Calculated properties

| compound | symmetry | case | theory | remark | result |
|---|---|---|---|---|---|
| Zr5RuCo4 | P4/mmm | - | MACE-MPA-0 (machine-learned potential) | - | shear modulus (Hill average) 40.16 GPa; Young's modulus (Hill average) 109.7 GPa; elastic constant C11 216.9 GPa; elastic constant C12 102.9 GPa; elastic constant C13 98.50 GPa; elastic constant C33 192.8 GPa |
| Pt6Cu3NiAl6 | I4mm, no. 107 | - | EAM (force field) | doubtful: it relaxed to a cell whose proportions differ from the given one's by over 8% | shear modulus (Hill average) 53.60 GPa; Young's modulus (Hill average) 144.2 GPa; highest zone-centre vibration of the computed cell 344.4 cm⁻¹; energy of mixing from Pt3Cu2Al3 and Pt3Ni2Al3 in the P4mm structure 2.487 meV/atom; Poisson's ratio (Hill average) 0.345; longitudinal speed of sound in a polycrystal 4.446 km/s |
| Mo4W2Si3 | C2, no. 5 | - | DFT-HSE06 | doubtful: it includes the strain energy of another functional's geometry | energy of formation 0.41 eV/atom |
| Mg2Ga2S2Se3 | - | chlorine dopant on a sulfur site in a sheet, 12.5% Cl-doped | DFT-r2SCAN | doubtful | net spin moment of the cell 0.000 μB; largest spin moment on one atom 0.000 μB |